r2SCAN meta-GGA run on Pd3IrLa2As4 (P-4m2) finished: electric field gradient V_zz at La = 2.47 ×10²¹ V/m², asymmetry parameter of the electric field gradient at La = 0.69, La quadrupolar coupling magnitude = 12.3 MHz, maximum lanthanum nuclear quadrupole resonance (NQR) frequency = 2.51 MHz
r2SCAN meta-GGA run on BaAu2Al (Pnma) finished: C44 = 12.6 GPa, C55 = 31.8 GPa, C66 = 22.1 GPa
r²SCAN+rVV10 shifted to the HSE06 gap run on SnBiCsTe3 (P2_1/m) finished: theoretical absorption threshold measured from the band-gap energy = 0.10 eV, direct-transition absorption onset at α = 10 × 10⁴ cm⁻¹ = 1.57 eV, direct optical absorption coefficient α at λ = 589 nm = 13 per μm, ideal solar cell efficiency for a 0.5 μm thick absorber with direct absorption only = 29.7 %
r2SCAN meta-GGA run on Sn4Ga3ZnBa2 (P-4m2) finished: Ba 5d projected DOS at the Fermi level (states/eV per Ba atom) = 0.15, Zn 3d projected DOS at the Fermi level (states/eV per Zn atom) = 0.003, Ga 4s projected DOS at the Fermi level (states/eV per Ga atom) = 0.070, Ga 4p projected DOS at the Fermi level (states/eV per Ga atom) = 0.14, Sn 5s projected DOS at the Fermi level (states/eV per Sn atom) = 0.040, Sn 5p projected DOS at the Fermi level (states/eV per Sn atom) = 0.24
r2SCAN meta-GGA run on double perovskite OsInSr2O6 finished: bulk elastic modulus = 163 GPa
r2SCAN meta-GGA run on Ga3In2 (Fdd2) finished: g(E_F) = 0.38 per eV per atom
r2SCAN meta-GGA run on OsInBa2O6 (Fm-3m) finished: electric field gradient V_zz at Ba = 0.148 ×10²¹ V/m², asymmetry parameter of the electric field gradient at Ba = 0.00, Ba quadrupolar coupling magnitude = 0.845 MHz, maximum barium nuclear quadrupole resonance (NQR) frequency = 0.423 MHz, electric field gradient V_zz at In = -0.012 ×10²¹ V/m², asymmetry parameter of the electric field gradient at In = 0.00
r2SCAN meta-GGA run on GaScZnO4 (Imma) finished: mean Bader charge on zinc atoms = 1.34 e, mean Bader charge on scandium atoms = 2.09 e, mean Bader charge on gallium atoms = 1.97 e, mean Bader charge on oxygen atoms = -1.35 e
r²SCAN+rVV10 run on SnHgCl4 (C2/c) finished: hole band mass in a direction inclined at 19° to [100] = 2.4 m0, hole effective mass along [010] = 5.9 m0, hole effective mass at 19 degrees from the direction perpendicular to the ab plane = 7.3 m0
r2SCAN meta-GGA run on FeMnBaAs2 (I-4m2) finished: net magnetic moment μ = 0.0 μB/atom
r2SCAN meta-GGA run on Fe5MoSc2B2 (P4/mbm) finished: ΔH_f = -0.1 eV atom⁻¹
r2SCAN meta-GGA run on NpRa3O6 (C2/m) finished: minimum neptunium–oxygen bond distance d_min = 2.07 Å, minimum radium–oxygen bond distance d_min = 2.68 Å
r2SCAN meta-GGA run on Ga4Zn3Sc2 (Cmce) finished: CIELAB lightness L* = 82, color coordinate a* = 1, CIELAB b* = 2, chroma C* = 3
r2SCAN meta-GGA run on ScHf4Zr4 (I4/mmm) finished: mean Bader charge on scandium atoms = 1.18 e, mean Bader charge on hafnium atoms = -0.27 e, mean Bader charge on zirconium atoms = 0.03 e
r²SCAN+U run on TiCr2O4 (I4_1/amd) finished: electric field gradient V_zz at Cr = 2.89 ×10²¹ V/m², asymmetry parameter of the electric field gradient at Cr = 0.17, Cr quadrupolar coupling magnitude = 10.5 MHz, maximum chromium nuclear quadrupole resonance (NQR) frequency = 5.27 MHz, electric field gradient V_zz at Ti = -0.74 ×10²¹ V/m², asymmetry parameter of the electric field gradient at Ti = 0.43
r2SCAN meta-GGA run on RuGdSr2O6 (C2/m) finished: C46 = -20.9 GPa
r²SCAN+U run on In2NiNa3O6 (C2/m) finished: mean Bader charge on sodium atoms = 0.86 e, mean Bader charge on nickel atoms = 1.41 e, mean Bader charge on indium atoms = 1.87 e, mean Bader charge on oxygen atoms = -1.29 e
r²SCAN+U+rVV10 run on CrBaTlCl6 (P-31c) finished: Cl quadrupolar coupling magnitude = 22.6 MHz, maximum chlorine nuclear quadrupole resonance (NQR) frequency = 11.5 MHz
r²SCAN+rVV10 run on AgPtTe4 (C2/m) finished: mean atomic volume = 26 Å³ per atom
r2SCAN meta-GGA run on Sn12MgLa4 (Im-3m) finished: La 5d projected DOS at the Fermi level (states/eV per La atom) = 0.38, La 4f projected DOS at the Fermi level (states/eV per La atom) = 0.18, Sn 5s projected DOS at the Fermi level (states/eV per Sn atom) = 0.068, Sn 5p projected DOS at the Fermi level (states/eV per Sn atom) = 0.35
r2SCAN meta-GGA run on Ni8Mg2YLa (R3m) finished: net magnetic moment μ = 0.1 μB/atom
r²SCAN+U shifted to the HSE06 gap run on PuCoAc2O8 (P-1) finished: static index of refraction (electronic only) = 2.24, ion-clamped dielectric constant = 5.01, n(589 nm) = 2.40, birefringence in the long-wavelength limit = 0.308, birefringence at 589 nm = 0.395, direct-transition absorption onset at α = 1 × 10⁴ cm⁻¹ = 2.50 eV
r²SCAN+U run on Rb2KUF6 (P21/c) finished: electron DOS mass m_de = 0.34 m0, conduction band effective density of states N_c at 300 K = 4.9e+18 cm⁻³, energy of the next same-spin conduction band above the lowest conduction band = 1.64 eV, separation between the spin-up and spin-down conduction band minima = 0.11 eV, m_h* (DOS) = 45 m0, hole effective density of states (Nv) at 300 K = 7.5e+21 cm⁻³
r2SCAN meta-GGA run on ZnAuMgLa (F-43m) finished: wavelength of the dip in R(λ) = 470 nm, reflectance at the dip minimum = 44 %